| compound | space group | expt. | theory | remark | result |
|---|---|---|---|---|---|
| europium monotelluride | Fm-3m | ordered moment 6.94 μB (NaCl type, for Eu, extrapolated to 0 K) | DFT (LDA) | - | average Fermi velocity 1.669 10⁵ m/s; largest single-site spin moment (m_max) 6.768 Bohr magnetons |
| hexagonal close-packed iridium | - | - | rSCAN | doubtful | average Fermi velocity 5.385 10⁵ m/s |
| AuInTe2 | P3m1 | - | DFT-PBEsol | doubtful | average Fermi velocity 3.227 10⁵ m/s |
| zirconium(III) nitride | P63/mmc | - | DFT-PBE | doubtful | average Fermi velocity 4.698 10⁵ m/s |
| ordered Hf0.5Zr0.5N | P-6m2 | - | DFT-PBEsol | doubtful | average Fermi velocity 4.782 10⁵ m/s |
| NbAlN2 | R-3m | - | DFT (LDA) | doubtful | average Fermi velocity 4.597 10⁵ m/s |
| PtCoO2 | R-3m | - | DFT-PBEsol | - | average Fermi velocity 6.635 10⁵ m/s |
| platinum ditelluride | P-3m1 | - | r2SCAN+SOC | doubtful | average Fermi velocity 5.147 10⁵ m/s |
| TaSi | P63/mmc | - | DFT (LDA) | doubtful | average Fermi velocity 3.855 10⁵ m/s |
| L11 CuPt | R-3m | - | DFT-PBE | - | average Fermi velocity 7.323 10⁵ m/s |
| AlCu | R-3m | - | DFT-r2SCAN | doubtful | average Fermi velocity 7.987 10⁵ m/s |
| W3Mo | Cmmm | - | DFT-PBEsol | doubtful | average Fermi velocity 7.444 10⁵ m/s |
| PdAu | P4/nmm | - | DFT-r2SCAN | - | average Fermi velocity 4.231 10⁵ m/s |
| InAlNSb | R3m | - | DFT (LDA) | doubtful | average Fermi velocity 4.588 10⁵ m/s |
| α′-InAg3 | Pm-3m | - | PW91 | - | average Fermi velocity 11.83 10⁵ m/s |
| Cu3Au-type CdPt3 | - | - | DFT-PBEsol | doubtful | average Fermi velocity 3.976 10⁵ m/s |